First-principles data

[r2SCAN+rVV10] monolayer phosphorene on 1T-TaSe2: change of vacuum level on adding the sheet = -0.044 eV
[r²SCAN] HfPtGa [P-62c]: field gradient's asymmetry (Hf) = 0.99
[r²SCAN] La₂Ag₃AuSn₄ [P-4m2]: quadrupole coupling size (Au) = 101 MHz, highest NQR line (Au) = 50.3 MHz
[r²SCAN] ScAu₂Zn₂ [I4/mmm], Mössbauer hyperfine parameters of 197Au: quadrupole splitting (Au) = -3.02 mm/s, field gradient Vzz (Au) = -28.5 ×10²¹ V/m², field gradient's asymmetry (Au) = 0.00
[r²SCAN] Co₃Ni₃Pt [P6₃/m]: field gradient's asymmetry (Ni) = 0.24
[r2SCAN+rVV10] film of hexagonal AuSn(0001) on cubic InAs(111)A (remark: this method failed a lab check: work of separation): work of separation = 1.09 J/m²
[r2SCAN with spin–orbit coupling] Y₃CuGeSe₇ [P6₃]: undoped conductivity over relaxation time (a, 600 K) = 5.5e-06 ×10¹⁸ per Ω m s, undoped conductivity over relaxation time (c, 600 K) = 7.5e-06 ×10¹⁸ per Ω m s
[r2SCAN with spin–orbit coupling] MoSeS (molybdenum sulfide selenide) [P-6m2] (remark: The undoped crystal's own electrons and holes change the coefficient by 10 μV/K or more up to 10¹⁸ per cm³ at 600 K and up to 10¹⁹ at 900 K, and the second set's often at heavier doping and lower temperature too. Those values hang on the gap, and on giving electrons and holes the same relaxation time. r2SCAN usually makes a gap too narrow. HSE06 gives these bands a gap of 0.97 eV): undoped conductivity over relaxation time (300 K) = 1.1e-05 ×10¹⁸ per Ω m s